We ran r²SCAN on SrCo2PtO6 [Cmmm] and found that its volume is 10.6 Å3/atom.
We ran r2SCAN+rVV10 on ThTeS [Pnma] and found that its volume is 26.3 Å3/atom.